Formula; System; Method; Remark; Result
free pair of neutral nickel and rubidium atoms; zero of energy at infinitely separated atoms, lowest electronic state obtained; scalar-relativistic CCSD(T); not checked against measurements; "interaction energy (0.8 Å apart) 300.9 eV; interaction energy (0.9 Å apart) 174.6 eV; interaction energy (1 Å apart) 105.1 eV; interaction energy (1.1 Å apart) 64.84 eV; interaction energy (1.2 Å apart) 40.38 eV; interaction energy (1.3 Å apart) 25.04 eV"
free pair of neutral oxygen and copper atoms; zero of energy at infinitely separated atoms, lowest electronic state obtained; scalar-relativistic Hartree-Fock; not checked against measurements; "interaction energy (0.4 Å apart) 902.5 eV; interaction energy (0.45 Å apart) 625.1 eV; interaction energy (0.5 Å apart) 441.4 eV; interaction energy (0.6 Å apart) 234.4 eV; interaction energy (0.7 Å apart) 133.6 eV; interaction energy (0.8 Å apart) 79.51 eV"
an isolated pair of neutral O and Os atoms; lowest electronic state found, relative to the separate atoms; scalar-relativistic PBE0; "not checked against measurements; lacks spin-orbit coupling, which matters here"; "interaction energy (0.8 Å apart) 145.4 eV; interaction energy (0.9 Å apart) 79.93 eV; interaction energy (1 Å apart) 42.74 eV; interaction energy (1.1 Å apart) 21.01 eV; interaction energy (1.2 Å apart) 8.260 eV; interaction energy (1.3 Å apart) 1.010 eV"
free pair of neutral scandium and iron atoms; zero of energy at infinitely separated atoms, lowest electronic state obtained; scalar-relativistic r2SCAN; not checked against measurements; interaction energy (1.8 Å apart) -2.214 eV
an isolated pair of neutral Ga and Y atoms; lowest electronic state found, relative to the separate atoms; scalar-relativistic r2SCAN; not checked against measurements; "interaction energy (0.7 Å apart) 586.5 eV; interaction energy (0.8 Å apart) 345.1 eV; interaction energy (0.9 Å apart) 215.2 eV; interaction energy (1 Å apart) 139.1 eV; interaction energy (1.1 Å apart) 91.43 eV; interaction energy (1.2 Å apart) 60.48 eV"
free pair of neutral gallium and arsenic atoms; zero of energy at infinitely separated atoms, lowest electronic state obtained; scalar-relativistic LDA; not checked against measurements; "interaction energy (0.25 Å apart) 10375.0 eV; interaction energy (0.3 Å apart) 6829.9 eV; interaction energy (0.35 Å apart) 4500.2 eV; interaction energy (0.4 Å apart) 3090.5 eV; interaction energy (0.45 Å apart) 2213.0 eV; interaction energy (0.5 Å apart) 1612.9 eV"
an isolated pair of neutral P and Ta atoms; lowest electronic state found, relative to the separate atoms; scalar-relativistic PBE0; "not checked against measurements; lacks spin-orbit coupling, which matters here"; "interaction energy (0.9 Å apart) 191.5 eV; interaction energy (1 Å apart) 120.6 eV; interaction energy (1.1 Å apart) 76.11 eV; interaction energy (1.2 Å apart) 48.25 eV; interaction energy (1.3 Å apart) 30.38 eV; interaction energy (1.4 Å apart) 18.71 eV"
an isolated pair of neutral Ga and Rb atoms; lowest electronic state found, relative to the separate atoms; scalar-relativistic Hartree-Fock; not checked against measurements; "interaction energy (1.2 Å apart) 63.95 eV; interaction energy (1.3 Å apart) 44.56 eV; interaction energy (1.4 Å apart) 31.39 eV; interaction energy (1.5 Å apart) 22.39 eV; interaction energy (1.6 Å apart) 16.18 eV; interaction energy (1.8 Å apart) 8.778 eV"
free pair of neutral iron and yttrium atoms; zero of energy at infinitely separated atoms, lowest electronic state obtained; scalar-relativistic MP2; not checked against measurements; "interaction energy (1.1 Å apart) 55.21 eV; interaction energy (1.6 Å apart) 1.009 eV"
free pair of neutral aluminum and silver atoms; zero of energy at infinitely separated atoms, lowest electronic state obtained; scalar-relativistic r2SCAN; not checked against measurements; "interaction energy (0.2 Å apart) 10960.7 eV; interaction energy (0.25 Å apart) 6727.3 eV; interaction energy (0.3 Å apart) 4434.9 eV; interaction energy (0.35 Å apart) 3093.8 eV; interaction energy (0.4 Å apart) 2202.4 eV; interaction energy (0.45 Å apart) 1580.3 eV"
free pair of neutral helium and iodine atoms; zero of energy at infinitely separated atoms, lowest electronic state obtained; scalar-relativistic r2SCAN; not checked against measurements; "interaction energy (0.35 Å apart) 641.9 eV; interaction energy (0.4 Å apart) 461.9 eV; interaction energy (0.45 Å apart) 344.0 eV; interaction energy (0.5 Å apart) 262.7 eV; interaction energy (0.6 Å apart) 160.1 eV; interaction energy (0.7 Å apart) 99.69 eV"
an isolated pair of neutral Be and Lu atoms; lowest electronic state found, relative to the separate atoms; scalar-relativistic LDA; not checked against measurements; "interaction energy (0.15 Å apart) 8509.3 eV; interaction energy (0.2 Å apart) 4700.9 eV; interaction energy (0.25 Å apart) 2840.3 eV; interaction energy (0.3 Å apart) 1842.6 eV; interaction energy (0.35 Å apart) 1252.5 eV; interaction energy (0.4 Å apart) 874.6 eV"
free pair of neutral manganese and strontium atoms; zero of energy at infinitely separated atoms, lowest electronic state obtained; scalar-relativistic CCSD(T); not checked against measurements; "interaction energy (1.4 Å apart) 20.48 eV; interaction energy (2.8 Å apart) 1.093 eV; interaction energy (3 Å apart) 0.578 eV"
free pair of neutral nitrogen and barium atoms; zero of energy at infinitely separated atoms, lowest electronic state obtained; scalar-relativistic r2SCAN; not checked against measurements; interaction energy (1.8 Å apart) -2.736 eV
free pair of neutral gallium and technetium atoms; zero of energy at infinitely separated atoms, lowest electronic state obtained; scalar-relativistic Hartree-Fock; not checked against measurements; "interaction energy (0.3 Å apart) 8443.8 eV; interaction energy (0.35 Å apart) 5681.2 eV; interaction energy (0.4 Å apart) 3929.7 eV; interaction energy (0.45 Å apart) 2822.6 eV; interaction energy (0.5 Å apart) 2081.1 eV; interaction energy (0.6 Å apart) 1090.1 eV"
free pair of neutral potassium and antimony atoms; zero of energy at infinitely separated atoms, lowest electronic state obtained; scalar-relativistic ωB97M-V; not checked against measurements; "interaction energy (1.2 Å apart) 80.07 eV; interaction energy (1.3 Å apart) 55.01 eV; interaction energy (1.4 Å apart) 37.71 eV; interaction energy (1.5 Å apart) 25.89 eV; interaction energy (1.6 Å apart) 17.87 eV; interaction energy (1.8 Å apart) 8.669 eV"